DFT-r2SCAN run on TaCuGe2 (P4/nmm) finished: magnetization M = 0.00 μB per atom